| crystal | space group | case | functional | remark | result |
|---|---|---|---|---|---|
| BaAg2PdF6 | C2/m, monoclinic | lanthanum atom occupying a barium lattice site | DD-RSH-CAM | further charges may be stable | (+1/0) thermodynamic transition level above the valence band edge 4.74 eV; (+1/0) thermodynamic transition level below the conduction band edge 1.60 eV |
| NbRhGe | F-43m, cubic | arsenic atom occupying a germanium lattice site | DD-RSH-CAM | further charges may be stable | (+1/0) thermodynamic transition level above the valence band edge 1.06 eV; (+1/0) thermodynamic transition level below the conduction band edge 0.00 eV |
| 2H-molybdenum(IV) sulfide | - | magnesium atom occupying a molybdenum lattice site | hybrid DFT (HSE06) | further charges may be stable | (0/−1) thermodynamic transition level above the valence band edge 0.26 eV; (0/−1) thermodynamic transition level below the conduction band edge 1.20 eV; (−1/−2) thermodynamic transition level above the valence band edge 0.95 eV; (−1/−2) thermodynamic transition level below the conduction band edge 0.50 eV |
| ZnSiAsP | I212121, orthorhombic | oxygen atom occupying a phosphorus lattice site | r²SCAN with HSE06 band edges | further charges may be stable | (+1/−1) thermodynamic transition level above the valence band edge 1.32 eV; (+1/−1) thermodynamic transition level below the conduction band edge 0.49 eV |
| Y3Al5O12 garnet | - | chromium atom occupying an yttrium lattice site | hybrid DFT (HSE06) | further charges may be stable | (+1/0) thermodynamic transition level above the valence band edge 1.18 eV; (+1/0) thermodynamic transition level below the conduction band edge 5.13 eV; (0/−1) thermodynamic transition level above the valence band edge 3.84 eV; (0/−1) thermodynamic transition level below the conduction band edge 2.46 eV |
| Ge2P2S6 | Pc, monoclinic | arsenic atom occupying a sulfur lattice site, crystallographic site 2a located at 0.2, 0.07, 0.34 | r²SCAN+rVV10 with HSE06 band edges | - | (+2/+1) thermodynamic transition level above the valence band edge 0.28 eV; (+2/+1) thermodynamic transition level below the conduction band edge 2.61 eV; (0/−1) thermodynamic transition level above the valence band edge 1.01 eV; (0/−1) thermodynamic transition level below the conduction band edge 1.88 eV |
| β-sodium metagallate | - | nitrogen atom occupying an oxygen lattice site, crystallographic site 4a located at 0.11, 0.16, 0.44 | hybrid DFT (HSE06) | - | (+1/0) thermodynamic transition level above the valence band edge 1.09 eV; (+1/0) thermodynamic transition level below the conduction band edge 3.57 eV; (0/−1) thermodynamic transition level above the valence band edge 3.18 eV; (0/−1) thermodynamic transition level below the conduction band edge 1.48 eV |
| Zn2AlO2N | Cmc21 | Si on Al's site | hybrid DFT (HSE06) | - | (+1/0) thermodynamic transition level above the valence band edge 3.26 eV; (+1/0) thermodynamic transition level below the conduction band edge 0.05 eV |
| anti-Ruddlesden-Popper Ca4Sb2O | I4/mmm, tetragonal | oxygen interstitial | hybrid DFT (HSE06) | further charges may be stable | (0/−2) thermodynamic transition level above the valence band edge 0.88 eV; (0/−2) thermodynamic transition level below the conduction band edge 0.66 eV |
| β-tin(II) sulfide | - | phosphorus atom occupying a sulfur lattice site | hybrid DFT (HSE06) | By its imaginary polar vibration the perfect crystal would distort at 0 K, and these numbers are for the undistorted form | (0/−1) thermodynamic transition level above the valence band edge 0.00 eV; (0/−1) thermodynamic transition level below the conduction band edge 0.56 eV |
| DyPSe3S | P-1, triclinic | nitrogen atom occupying a sulfur lattice site | hybrid DFT (HSE06) | further charges may be stable; 4f levels left out | (+1/−1) thermodynamic transition level above the valence band edge 0.67 eV; (+1/−1) thermodynamic transition level below the conduction band edge 1.46 eV |
| monoclinic gallium(II) telluride | - | oxygen atom occupying a tellurium lattice site, 4i Wyckoff site with reduced coordinates (0.34, 0, 0.32) | hybrid DFT (HSE06) | further charges may be stable | (0/−2) thermodynamic transition level above the valence band edge 1.58 eV; (0/−2) thermodynamic transition level below the conduction band edge 0.11 eV |
| zinc-blende ZnS | F-43m, cubic | zinc–sulfur divacancy | hybrid DFT (HSE06) | - | (0/−2) thermodynamic transition level above the valence band edge 2.33 eV; (0/−2) thermodynamic transition level below the conduction band edge 1.05 eV |
| ordered Ga0.75Al0.25N | Pm, monoclinic | nitrogen antisite on the aluminum site | DD-RSH-CAM | - | (+2/+1) thermodynamic transition level above the valence band edge 1.10 eV; (+2/+1) thermodynamic transition level below the conduction band edge 3.15 eV; (+1/0) thermodynamic transition level above the valence band edge 2.37 eV; (+1/0) thermodynamic transition level below the conduction band edge 1.88 eV; (0/−1) thermodynamic transition level above the valence band edge 2.49 eV; (0/−1) thermodynamic transition level below the conduction band edge 1.76 eV |
| ordered In0.875Ga0.125P | F-43m, cubic | indium vacancy, crystallographic site 4a located at 0, 0, 0 | r²SCAN+rVV10 with HSE06 band edges | further charges may be stable | (+1/−3) thermodynamic transition level above the valence band edge 1.16 eV; (+1/−3) thermodynamic transition level below the conduction band edge 0.25 eV |
| Sr7GeN6 | Pbcn, orthorhombic | lithium atom occupying a strontium lattice site, 8d site (0.04, 0.24, 0.52) | DD-RSH-CAM | - | (0/−1) thermodynamic transition level above the valence band edge 0.98 eV; (0/−1) thermodynamic transition level below the conduction band edge 1.53 eV |
| ferroelectric orthorhombic hafnium dioxide | - | hydrogen interstitial defect next to a strontium atom occupying a hafnium lattice site | DFT (r2SCAN) | the host may rearrange around Sr_Hf–H_i(+2); the host may rearrange around Sr_Hf–H_i(+1) | (+2/+1) thermodynamic transition level above the valence band edge -0.06 eV |
| alpha-aluminium oxide | R-3c, rhombohedral | zinc atom occupying an aluminum lattice site next to a magnesium atom occupying an aluminum lattice site | DFT (r2SCAN) | - | (+1/0) thermodynamic transition level above the valence band edge -0.09 eV; (0/−1) thermodynamic transition level above the valence band edge 0.57 eV; (−1/−2) thermodynamic transition level above the valence band edge 1.31 eV |
| hafnium disulphide | R-3m, rhombohedral | hafnium vacancy | hybrid DFT (HSE06) | - | (+2/0) thermodynamic transition level above the valence band edge 0.52 eV; (+2/0) thermodynamic transition level below the conduction band edge 1.26 eV; (0/−2) thermodynamic transition level above the valence band edge 1.13 eV; (0/−2) thermodynamic transition level below the conduction band edge 0.65 eV; (−2/−4) thermodynamic transition level above the valence band edge 1.53 eV; (−2/−4) thermodynamic transition level below the conduction band edge 0.25 eV |
| MgCd2ZnSe4 | I-4 | Li on Cd's site, site 2c at 0 0.5 0.25 | r²SCAN+rVV10 with HSE06 band edges | further charges may be stable | (0/−1) thermodynamic transition level above the valence band edge 0.38 eV; (0/−1) thermodynamic transition level below the conduction band edge 1.84 eV |
| WO3 | P21/c | interstitial Al | r²SCAN with HSE06 band edges | further charges may be stable | (+3/+2) thermodynamic transition level above the valence band edge 2.95 eV; (+3/+2) thermodynamic transition level below the conduction band edge 0.14 eV; (+2/+1) thermodynamic transition level above the valence band edge 3.02 eV; (+2/+1) thermodynamic transition level below the conduction band edge 0.06 eV; (+1/0) thermodynamic transition level below the conduction band edge 0.02 eV |
| ordered Rb0.5Na0.5ZnP | P-3m1, trigonal | promethium atom occupying a sodium lattice site | hybrid DFT (HSE06) | further charges may be stable; 4f levels left out | (+2/+1) thermodynamic transition level above the valence band edge 0.95 eV; (+2/+1) thermodynamic transition level below the conduction band edge 0.66 eV |
| cadmium diphosphide | I4122, tetragonal | carbon atom occupying a phosphorus lattice site | hybrid DFT (HSE06) | further charges may be stable | (+1/−1) thermodynamic transition level above the valence band edge 0.49 eV; (+1/−1) thermodynamic transition level below the conduction band edge 0.88 eV |
| elemental silicon | - | carbon interstitial defect next to a substitutional tin impurity | hybrid DFT (HSE06) | - | (+1/0) thermodynamic transition level above the valence band edge 0.33 eV; (+1/0) thermodynamic transition level below the conduction band edge 0.82 eV; (0/−1) thermodynamic transition level above the valence band edge 1.07 eV; (0/−1) thermodynamic transition level below the conduction band edge 0.08 eV |
| KLi2AsSe4 | I-42m | Se vacancy | r²SCAN+rVV10 with HSE06 band edges | further charges may be stable | (+1/0) thermodynamic transition level above the valence band edge 0.35 eV; (+1/0) thermodynamic transition level below the conduction band edge 1.44 eV |
| CaZn3O4 | Cm, monoclinic | oxygen vacancy, crystallographic site 2a located at 0.31, 0, 0.29 | DD-RSH-CAM | further charges may be stable | (+2/0) thermodynamic transition level above the valence band edge 3.76 eV; (+2/0) thermodynamic transition level below the conduction band edge 0.76 eV |
| Ag3NbS4 | P-43m, cubic | chlorine atom occupying a sulfur lattice site | hybrid DFT (HSE06) | - | (+1/0) thermodynamic transition level above the valence band edge 1.33 eV; (+1/0) thermodynamic transition level below the conduction band edge 1.23 eV; (0/−1) thermodynamic transition level above the valence band edge 1.83 eV; (0/−1) thermodynamic transition level below the conduction band edge 0.73 eV |
| GaAl2N3 | Cm | N on Ga's site, site 2a at 0 0 0 | DD-RSH-CAM | - | (+2/+1) thermodynamic transition level above the valence band edge 1.49 eV; (+2/+1) thermodynamic transition level below the conduction band edge 3.92 eV; (+1/0) thermodynamic transition level above the valence band edge 2.73 eV; (+1/0) thermodynamic transition level below the conduction band edge 2.69 eV; (0/−1) thermodynamic transition level above the valence band edge 3.33 eV; (0/−1) thermodynamic transition level below the conduction band edge 2.08 eV |
| β-gallia | C2/m, monoclinic | sulfur atom occupying an oxygen lattice site next to a fluorine atom occupying an oxygen lattice site | DFT (r2SCAN) | - | (+3/+1) thermodynamic transition level above the valence band edge 0.33 eV |
| indium(II) telluride | R-3m, rhombohedral | bromine atom occupying a tellurium lattice site | r²SCAN+rVV10 with HSE06 band edges | - | (+1/−1) thermodynamic transition level above the valence band edge 0.77 eV; (+1/−1) thermodynamic transition level below the conduction band edge 0.19 eV |
| disilicon dinitride oxide | Cmc21, orthorhombic | oxygen vacancy next to a nitrogen antisite on the oxygen site | DFT (r2SCAN) | at or just beyond a band edge in HSE06 | (−2/−3) thermodynamic transition level above the valence band edge 5.97 eV |
| cuprite (dicopper oxide) | - | oxygen vacancy next to a nitrogen atom occupying an oxygen lattice site | hybrid DFT (HSE06) | - | (0/−1) thermodynamic transition level above the valence band edge 0.53 eV; (0/−1) thermodynamic transition level below the conduction band edge 1.50 eV |